First-principles data

| Compound | Symmetry | Case | Method | Specific surface energy [J m-2] |
|---|---|---|---|---|
| ScIn | P4/mmm | (100) surface | r2SCAN | 1.29 |
| antiperovskite Co3InN | - | (310) facet | r2SCAN | 1.52 |
| cubic ordered Mg0.25Cd0.75S | P-43m | (100) facet | r2SCAN+rVV10 | 0.77 |
| TcZnSn4 | I4/mcm | (100) surface | r2SCAN | 0.98 |
| rhombohedral NaNbO3 | R3c | (11-20) facet | r2SCAN | 1.12 |
| orthorhombic Th5SiS4 | Immm | (010) facet | r2SCAN | 0.89 |
| CaCd2ZnSe4 | I-4 | (102) surface | r2SCAN+rVV10 | 0.50 |
| monoclinic AlMoO3 | C2/c | (110) facet | r2SCAN+U | 1.38 |
| orthorhombic CsDyZnTe3 | Cmcm | (041) facet | r2SCAN+rVV10 | 0.41 |
| tetragonal SrPd4Si2 | P42/mnm | (221) facet | r2SCAN | 1.16 |
| La6MoO12 | R-3 | (10-10) surface | r2SCAN+rVV10 | 1.01 |
| alpha-quartz BeF2 | P3121 | (20-21) facet | r2SCAN | 0.82 |